DFT results

* Sr3Zr2Nb2O12 in R-3m: DFT (r2SCAN) average Bader volume of Sr 16.7 Å^3, average Bader volume of Zr 9.7 Å^3, average Bader volume of Nb 8.8 Å^3, average Bader volume of O 14.6 Å^3
* LiCa2CuH6 in Fm-3m: DFT (r2SCAN) average Bader volume of Li 3.0 Å^3, average Bader volume of Ca 13.2 Å^3, average Bader volume of Cu 12.1 Å^3, average Bader volume of H 8.7 Å^3
* SrMgAu2Ge in Imm2: DFT (r2SCAN) average Bader volume of Sr 19.0 Å^3, average Bader volume of Mg 6.7 Å^3, average Bader volume of Au 29.8 Å^3, average Bader volume of Ge 25.8 Å^3
* La8InBi5 in I-4: r2SCAN+rVV10 average Bader volume of La 26.8 Å^3, average Bader volume of In 42.4 Å^3, average Bader volume of Bi 44.2 Å^3
* trigonal Gd2H2I3Br in #156: r2SCAN+rVV10 average Bader volume of Gd 16.5 Å^3, average Bader volume of H 8.1 Å^3, average Bader volume of I 41.0 Å^3, average Bader volume of Br 34.8 Å^3
* tetragonal InZn2Pd4Zr in #123: DFT (r2SCAN) average Bader volume of Zr 13.0 Å^3, average Bader volume of Pd 18.6 Å^3, average Bader volume of Zn 12.9 Å^3, average Bader volume of In 15.2 Å^3
* Ca4PtIn in C2/c: DFT (r2SCAN) average Bader volume of Ca 18.2 Å^3, average Bader volume of Pt 39.5 Å^3, average Bader volume of In 67.9 Å^3
* trigonal GaRh3Mg2 in #164: DFT (r2SCAN) average Bader volume of Mg 4.9 Å^3, average Bader volume of Rh 20.9 Å^3, average Bader volume of Ga 12.3 Å^3
* hexagonal SnZnYb in #186: DFT (r2SCAN) average Bader volume of Yb 17.4 Å^3, average Bader volume of Zn 19.5 Å^3, average Bader volume of Sn 31.4 Å^3
* monoclinic PtICl3 in #12: r2SCAN+rVV10 average Bader volume of Pt 16.1 Å^3, average Bader volume of I 31.0 Å^3, average Bader volume of Cl 25.9 Å^3
* triclinic PdLaF6 in #2: DFT (r2SCAN) average Bader volume of La 17.8 Å^3, average Bader volume of Pd 12.7 Å^3, average Bader volume of F 13.0 Å^3
* K2TcBr2F4 in C2/m: DFT (r2SCAN) average Bader volume of K 20.4 Å^3, average Bader volume of Tc 11.7 Å^3, average Bader volume of Br 37.9 Å^3, average Bader volume of F 16.1 Å^3